| Compound | Symmetry | Functional | DOS near EF (about ±0.4 eV) [states/eV per atom] |
|---|---|---|---|
| AlGa3P2Sb2 | P3m1, no. 156 | LDA | 0.077 |